Pd2AgSn (No. 123) by DFT-r2SCAN (remark: doubtful: it relaxed to a cell whose proportions differ from the given one's by over 8%) → volume 17 Å³/atom
C8H9FN2O3 (No. 2) by rVV10 → volume 9 Å³/atom